Simulation summary

[SCAN] Hf3ZrN (Pm-3m): N(E) within ~0.2 eV of EF = 0.786 states/eV per atom
[HSE03] TaV4W (F-43m, cubic): N(E) within ~0.2 eV of EF = 0.235 states/eV per atom
[HISS+SOC] MgAuAl4 (C2/m, monoclinic): N(E) within ~0.2 eV of EF = 0.272 states/eV per atom
[r²SCAN] cubic Laves phase TiCo2, applied [001]–[110] shear of +5.4%: N(E) within ~0.2 eV of EF = 1.342 states/eV per atom, E(ε) − E(0) = 14.46 meV/atom, shear stress σs = 7.188 GPa
[AM05] VNb2W3 (P4/mmm): N(E) within ~0.2 eV of EF = 0.708 states/eV per atom
[PBEsol] PtCo2 (Cmcm, orthorhombic): N(E) within ~0.2 eV of EF = 1.034 states/eV per atom, spin polarization near EF = -67.33 %, maximum atom-resolved spin moment = 1.784 Bohr magnetons
[TM] orthorhombic Cu2GeSe3: N(E) within ~0.2 eV of EF = 0.138 states/eV per atom
[HSE06] TiAgCu4 (F-43m, cubic): N(E) within ~0.2 eV of EF = 0.483 states/eV per atom, Hill shear modulus = 63.88 GPa, isotropic Young's modulus in the Voigt–Reuss–Hill (VRH) scheme = 165.2 GPa, elastic tensor component C11 = 206.3 GPa, elastic tensor component C12 = 96.68 GPa, elastic tensor component C44 = 70.77 GPa
[WC] CuGeAsTe (R3m, rhombohedral): N(E) within ~0.2 eV of EF = 0.299 states/eV per atom, mean magnitude of the group velocity on the Fermi surface = 4.525 10⁵ m/s
[r²SCAN] TiCu2Ga (Fm-3m, cubic), in the TiCu2Al lattice: N(E) within ~0.2 eV of EF = 0.394 states/eV per atom, mean magnitude of the group velocity on the Fermi surface = 5.302 10⁵ m/s, polarization-averaged intraband plasma energy = 4.823 eV, directionally averaged resistivity–mean free path product = 11.59 10⁻¹⁶ Ω m²
[WC] Ti4C2GeZn (P-6m2, hexagonal), in the Ti4C2GeSn lattice: N(E) within ~0.2 eV of EF = 0.539 states/eV per atom
[LDA] alpha-Sn, under biaxial strain of +1% in the (110) plane, other dimensions fixed: N(E) within ~0.2 eV of EF = 0.065 states/eV per atom, E(ε) − E(0) = 2.256 meV/atom, mean in-plane stress σ∥ (positive = tensile) = 1.003 GPa